Calculated properties

formula & symmetry & case & theory & remark & result \\
\hline
an isolated pair of neutral Ar and La atoms & - & lowest electronic state found, relative to the separate atoms & scalar-relativistic MP2 & not checked against measurements; less sure, as one determinant describes the pair poorly & interaction energy (2.2 Å apart) 2.984 eV \\
Ga2O3 (amorphous) & - & Ga atom (neighbours O at 1.86, 1.87, 1.88 and 1.92 Å; nearest metal Ga at 2.87 Å; 2.36 Å from the defect) at an O vacancy holding two H (charge +1; as one H on metal and a hydroxyl; the missing O was bonded to 3 Ga; nearest metals Ga at 2.0 Å, Ga at 2.2 Å, Ga at 2.6 Å, Ga at 2.7 Å and Ga at 2.9 Å) & r²SCAN & not checked against measurements; a learned potential made the glass; this method's Ga and In couplings were 30 to 70% too small in two measured radicals; the isotropic part lacks core polarization; this form is never the stable one in HSE06 & isotropic ⁶⁹Ga hyperfine coupling 211 MHz; principal ⁶⁹Ga hyperfine value (smallest in size) 200 MHz; principal ⁶⁹Ga hyperfine value (middle in size) 203 MHz; principal ⁶⁹Ga hyperfine value (largest in size) 231 MHz \\
non-crystalline In–Ga–Zn oxide with [In]:[Ga]:[Zn] = 1:1:4 & - & O atom (bonded to 1 In and 3 Zn; 3.01 Å from the defect) at an O vacancy holding one H (charge +1; as H on metal; the missing O was bonded to 4 Zn; nearest metals Zn at 2.0 Å, Zn at 2.0 Å, Zn at 2.0 Å, Zn at 3.0 Å and Zn at 3.4 Å) & HSE06 on r²SCAN geometries & such values missed their lab check; a learned potential made the glass & quadrupole coupling C_Q of ¹⁷O 3.82 MHz \\
gas-phase dissociation Al(vinyl)2 → Al(vinyl) + C2H3 & - & - & ωB97M-V//ωB97X-D3(BJ) & not checked against measurements & bond dissociation energy at 0 K 2.10 eV \\
polar orthorhombic (Pca21) HfO2 with Y on 12.5% of the cation sites and Ta on 12.5% of the cation sites & - & stress-free, one quasi-random Hf24Y4Ta4O64 cell & r²SCAN+rVV10 & - & density 9.891 g/cm³; effective polar phonon frequency 300 cm-1 \\
CH3CH(CH2)CH3 adlayer on the Al-terminated Al3Ti(110) surface & - & 1.4 nm² cell & rev-vdW-DF2 & not checked against measurements; lies above a mixture of thinner and denser layers in rev-vdW-DF2 & mean formation energy per adsorbate (1.4 per nm², against CH4(g) and H2(g)) 2.24 eV; mean formation energy per adsorbate (2.1 per nm², against CH4(g) and H2(g)) 2.23 eV \\
bare Pnma-NiSi(010) (shortest cell edge along b) & - & surface Si atom (bonded to 4 Ni and Si, and to Cl of the adsorbate; 0.1 Å above the adsorbate-free surface's top heavy atom) beside reacted SiH2Cl2 (split into ClH2Si (on Ni and Si) and Cl (on Si)), coverage 0.89 per nm² & r²SCAN ΔSCF on r²SCAN+rVV10 geometries & its lab check passed, but had no case like this; the thin slab distorts; the surface is metastable, as it has a lower form; other products may be lower & core-level Si 2p3/2 binding energy (from the Fermi level, calibrated to one measured line) 99.87 eV; core-level Si 2p3/2 binding-energy shift (relative to the substrate's own line) 0.30 eV; initial-state part of the Si 2p3/2 shift (relative to the substrate's own line) 0.22 eV; final-state (screening) part of the Si 2p3/2 shift (relative to the substrate's own line) 0.08 eV \\
wurtzite-structure AlN with 16.7% of its cation sites occupied by Sc & - & (0001) film at -3% biaxial strain, one quasi-random Al40Sc8N48 cell, single domain & PBEsol & not checked against measurements & piezoelectric constant e33 1.25 C/m²; piezoelectric constant e31 -0.80 C/m²; piezoelectric constant e15 -0.53 C/m²; piezoelectric constant e31,f of a clamped film -1.27 C/m² \\
B/P co-doped amorphous silica (3 B and 2 P per 14 Si, Si28B6P4O75 supercell) & - & reaction B-O + H2 → B-H + H-O of one molecule with one B-O bond, at one 1.35 Å bond picked for a low transition state, with the attacked B bonded to 3 O, and the leaving O to 1 B and 1 Si at an angle of 134° to the bond & r²SCAN+rVV10 & this method missed its lab check on reaction energies; the glass is a bond-switching model; the attacked bond doesn't fully break & reaction energy (from the free gas and the empty glass, negative if favourable) 0.57 eV \\
dissociative electron attachment to gas-phase AlBr3(THF) yielding Br⁻ and AlBr2(THF) & - & thf: tetrahydrofuran & PBE0-D3(BJ)//ωB97X-D3(BJ) & not checked against measurements & thermochemical threshold energy at 0 K 1.22 eV \\
NiSi2 & Fm-3m & freestanding 3.05 nm (110) film, 16 atomic layers, 300 K, current along [1-10] & PBEsol on rescaled r²SCAN geometries & not checked against measurements & ballistic conductance per width 17.1 G₀/nm; ballistic conductance per cross-sectional area 0.433 ×10¹⁵ S/m²; ratio to the bulk's ballistic conductance per area 0.742; ratio to the bulk's conductivity (at the same constant relaxation time) 0.656 \\
Ni2Si & Pnma & antisite mixing between the sublattices, long-range order parameter 0.74, where 1 is ordered and 0 random, atoms at rest, averaged over directions & r²SCAN + Kubo-Greenwood on PBEsol geometries & not checked against measurements; a cell changed shape, which a film might not allow & residual resistivity 81.8 μΩ cm \\
process CrI3(g) + e⁻ → CrI2(g) + I⁺(g) + 2e⁻ & - & - & B2GP-PLYP-D3(BJ)//ωB97X-D3(BJ) & not checked against measurements; includes a large, rough spin-orbit shift; spin-contaminated & thermochemical threshold energy at 0 K 12.05 eV \\
a-In-Ga-Zn-O (In:Ga:Zn = 1:1:2) containing an H_i defect & - & mean over sites, Fermi level at the conduction band minimum, against ½H2 & r²SCAN & a learned potential made the glass; not checked against measurements & formation energy (charge +1) -0.91 eV; formation energy (charge -1, counting only the hydride at -1) 1.15 eV \\
reaction N2H4* → 2 NH2* on Ru(0001) precovered with 1.3 PhEt per nm² & - & 1.59 nm² cell, PhEt: ethylbenzene & optB88-vdW//rev-vdW-DF2 & the same calculation in rev-vdW-DF2 missed its lab check on clean surfaces' barriers & activation barrier from the adsorbed reactant 0.24 eV; reverse activation barrier from the separately adsorbed products 1.97 eV \\
low-cristobalite SiO2(101) with 4.9 single silanol groups per square nanometre & - & reaction O-HfBr3* + H2S → O-HfBr2(SH)* + HBr (co-reactant's ligand exchange; following O-H* + HfBr4 → O-HfBr3* + HBr; the grafted Hf is bonded to one O and one OH of the surface), 1.63 nm² cell & transition-state theory on rev-vdW-DF2//r²SCAN+rVV10 & r2SCAN+rVV10 missed its lab check on barriers; the products lie above the transition state & log10 of the rate constant of crossing the barrier in s⁻¹ (from the adsorbed state, 300 °C) 4.8; log10 of the rate constant of crossing the barrier in s⁻¹ (from the adsorbed state, 400 °C) 5.8 \\
AlB2-type NbB2 & P6/mmm & - & r²SCAN & not checked against measurements & squared Drude plasma energy (along a) 73.3 eV²; squared Drude plasma energy (along c) 78.9 eV² \\
(100) silicon with a 2×1 dimer reconstruction and every dimer atom singly Cl-terminated & - & etch step (*Si)2(*SiCl)Si• + COF2(g) → (*Si)2(*SiCl)SiF + COF(g) (the dangling bond taking F from COF2), 1.18 nm² cell & RPBE//r²SCAN+rVV10 & r2SCAN+rVV10 missed its lab check on barriers; semilocal DFT tends to lower or remove radicals' barriers & transition-state energy (relative to the separated reactants) 1.08 eV; reverse barrier (from the adsorbed products) 1.45 eV \\
the reaction AlH(CH3)Br* → AlHBr* + CH3* on Al-terminated γ-TiAl(110) & - & - & RPBE//rev-vdW-DF2 & - & activation barrier from the adsorbed reactant 0.42 eV; energy of the transition state relative to the gas-phase reactant -0.79 eV \\
clean (110) surface of RuAl & - & O atom (bonded to H and C, and to Ru of the surface) of intact adsorbed MeOH, coverage 1.00 per nm² & r²SCAN ΔSCF on r²SCAN+rVV10 geometries & its lab check passed, but had no case like this & core-level O 1s binding energy (from the Fermi level, calibrated to one measured line) 533.38 eV \\
non-crystalline In–Ga–Zn oxide with [In]:[Ga]:[Zn] = 1:3:2 & - & Zn atom (neighbours O at 1.92, 1.92 and 1.97 Å; H at 1.80 and 1.92 Å; nearest metal Zn at 2.94 Å; 1.8 Å from the defect) at an O vacancy holding two H (charge +1; as two H on metals; the missing O was bonded to 1 In, 1 Ga and 2 Zn; nearest metals Ga at 1.7 Å, Zn at 1.9 Å, Zn at 2.3 Å, In at 2.8 Å and Zn at 3.5 Å) & LAK on r²SCAN geometries & a learned potential made the glass; the isotropic part lacks core polarization; this form is never the stable one in HSE06 & isotropic ⁶⁷Zn hyperfine coupling -20.2 MHz; principal ⁶⁷Zn hyperfine value (smallest in size) -4.5 MHz; principal ⁶⁷Zn hyperfine value (middle in size) -22.9 MHz; principal ⁶⁷Zn hyperfine value (largest in size) -33.2 MHz \\
InP & F-43m & N_P at the (111) CTB, a rotation twin, charge 0, relative to its site in the bulk & HSE06 on r²SCAN geometries (VASP) & not checked against measurements & site energy (1.3 Å from the fault's middle towards the cation face, in hexagonal stacking) -0.016 eV; site energy (2.1 Å from the fault's middle towards the anion face, in cubic stacking) 0.007 eV \\
the reaction SiH3SiH2* → SiH3* + SiH2* on Co/Si-terminated CoSi(100) & - & - & RPBE//rev-vdW-DF2 & not checked against measurements & reaction energy (each species adsorbed separately) 0.38 eV \\
wurtzite-structure AlN with 20.8% of its cation sites occupied by Sc & - & stress-free, one quasi-random Al38Sc10N48 cell & r²SCAN+rVV10 & - & effective coordination number of Al 4.0; mean bond length of Al 1.900 Å; effective coordination number of Sc 4.0; mean bond length of Sc 2.068 Å; effective coordination number of N 3.8; mean bond length of N 1.922 Å \\